Simulation summary

formula	symmetry	case	method	remark	result
cubic MnRhNiGa	F-43m	(110) surface, 4.2-Å-thick slab	r2SCAN	-	surface energy γ 1.8 J/m²
tetragonal ZrF4	I4_1/amd	-	DD-RSH-CAM	-	computed widest band gap in the vicinity of the Fermi level 11.77 eV; computed ε(lowest unoccupied) − ε(highest occupied) 11.77 eV
Ca4Ir4RuAu3	P2/m	-	LDA	-	electronic DOS in a window of about ±0.4 eV centered on the Fermi energy 0.705 states/eV per atom
monoclinic In5Al3As2Sb6	Pm	selenium atom occupying an arsenic lattice site (Se_As) (next to 3 Al and 1 In), site fraction 1/4	HSE06	-	computed widest band gap in the vicinity of the Fermi level 0.393 eV; computed ε(lowest unoccupied) − ε(highest occupied) 0.000 eV
rhombohedral ZrTaC2	R-3m	vanadium atom occupying a zirconium lattice site, site fraction 1/8	r2SCAN	-	unit cell dimension a 3.215 Å; c-axis length 31.61 Å; average of the 6 shortest interatomic distances from the doping site 2.240 Å; relative change in volume per atom -1.819 %
tetragonal TaMnPt2	P4/mmm	niobium atom occupying a tantalum lattice site (Nb_Ta), site fraction 1/8	TM	-	net spin magnetisation per cell 15.62 Bohr magnetons; largest local spin magnetic moment μ_spin 2.676 Bohr magnetons
rhombohedral Sc3InS	R-3m	bismuth atom occupying an indium lattice site (Bi_In), site fraction 1/7	HSE06	-	electronic DOS in a window of about ±0.4 eV centered on the Fermi energy 0.600 states/eV per atom
hexagonal Zr5TaC2N4	P-6m2	neutral tantalum-site vacancy (V_Ta), supercell size: 48 atoms	r2SCAN	-	electronic DOS in a window of about ±0.4 eV centered on the Fermi energy 0.246 states/eV per atom
orthorhombic Cs2AgVS4	Fddd	(010) surface, 10.5-Å-thick slab	LDA	-	EA 4.0 eV
trigonal Hf3ZrS7Se	P3m1	iodine atom occupying a sulfur lattice site (I_S) (site 1 of 7), site fraction 1/28	r2SCAN	doubtful: it includes the strain energy of another functional's geometry	substitution energy 0.9 eV
cubic ordered Ba0.25Sr0.75Po	Pm-3m	-	WC	-	electron effective mass 0.34 m0
tetragonal ScZrS	P4/nmm	molybdenum atom occupying a scandium lattice site (Mo_Sc), site fraction 1/8	r2SCAN	-	unit cell dimension a 3.602 Å; relative change in volume per atom -1.776 %
cubic KNa2P	Fm-3m	(110) surface, 10.1-Å-thick slab	vdW-DF-cx	-	computed band gap 0.2 eV
monoclinic SnGeSi4N8	Pm	-	PBEsol	doubtful	mh* (harmonic average over directions) 1.508 m0
monoclinic ordered In0.5Al0.5S	C2/m	-	LDA	-	electronic DOS in a window of about ±0.4 eV centered on the Fermi energy 0.082 states/eV per atom
orthorhombic Ca2Ir3PtSi4	C222	iron atom occupying an iridium lattice site (Fe_Ir) (4-fold site), site fraction 1/9	LDA	doubtful: it includes the strain energy of another functional's geometry	substitution energy 1.0 eV